Simulation summary

| formula | space group | system | observed | functional | result |
|---|---|---|---|---|---|
| ordered AlP0.6As0.4 | I-4m2 | - | - | HSE06 hybrid DFT | calculated widest gap in the density of states around EF 2.197 eV; calculated HOMO-LUMO gap 2.197 eV |
| platinum palladium silicide (PtPdSi2) | Pmn21 | - | - | DFT (PBEsol) | E_form -0.69 eV per atom |
| hafnium titanium nitride (HfTi6N7) | P-1 | neutral V_{Ti} (site 2 of 3), vs. pure elements, 28 atoms/cell | - | MACE-MPA-0 (machine-learned potential) | formation energy 3.40 eV |
| zinc-blende Si0.5Ge0.5 | - | (110)-oriented surface, hydrogen-terminated film, 11.9 Å thick | Si0.5Ge0.5 (alloy, amorphous): optical gap 1.43 eV (film, hydrogenated a-Si,Ge:H, about 50 at.% Ge, magnetron sputtered, Tauc plot) | DFT (PBE) | calculated Eg 1.02 eV |
| ordered CdS0.4Se0.4Te0.2 | I-4m2 | (100)-oriented surface, 6.5 Å thin film | - | DFT (PBE) | calculated Eg 1.37 eV |
| SnGe3O8 | C2/m | - | - | HSE06@PBE | calculated Eg 3.04 eV |
| α-PbF2 | - | (001)-oriented surface, 7.6 Å thin film | - | r2SCAN meta-GGA | avg. NN distance rNN 2.354 Å; z_max − z_min of the slab's atomic positions 5.864 Å; minimum interatomic distance 2.267 Å |
| bcc Fe | Im-3m | - | saturation moment per atom 2.22 μB (ground state) | r2SCAN meta-GGA | total magnetic moment per atom 2.56 μB/atom |
| ordered Cd0.5Hg0.5S0.125Se0.125Te0.75 | Pmm2 | - | - | DFT (PBE) | calculated Eg 0.00 eV |
| Ge2SiC3 | Cm | (010)-oriented surface, 4.8 Å thin film | - | DFT (PBE) | surface energy σ 0.99 J/m² |
| ordered InAl0.5Ga0.5ZnO4 | R3m | - | - | MACE-MPA-0+D3(BJ) (machine-learned potential) | C44 55.96 GPa; highest zone-center phonon frequency of the computed cell 672.7 cm-1 |
| B4PN3 | P-43m | - | - | DFT (PBEsol) | CBM effective mass 0.34 mₑ |